Formula  Case  Functional  Cell volume per atom [Å³ per atom]
β-hafnium molybdate  ε<sub>biax</sub> = -2% in the (001) plane  HSE  12.7